{"formula": "reaction TiCl₃I(g) + e⁻ → TiCl₃⁺(g) + I(g) + 2e⁻", "xc": "ωB97M-V//ωB97X-D3(BJ)", "remark": "not checked against measurements", "0 K thermochemical threshold energy [eV]": 11.20}